Computed values

Q: What does DFT (r2SCAN) give for an O atom (bonded to 1 In and 2 Ga; to 2 In and 2 Ga without the defect; 2.78 Å from the defect) at interstitial H (charge -1; as a hydroxyl; nearest metals Zn at 2.3 Å, Ga at 2.4 Å, Zn at 2.6 Å, Ga at 2.7 Å and Zn at 2.7 Å) in InGaZnO4 with an amorphous structure (remark: such values missed their lab check; a learned potential made the glass; the structure isn't a minimum in HSE06; it may ionize in a larger cell; metals trap two of the electrons, and in HSE06 such forms are almost never as stable as charge +1; includes a lasting rearrangement of the glass)?
A: The ¹⁷O quadrupolar coupling constant C_Q is 4.03 MHz and the EFG asymmetry parameter η is 0.27.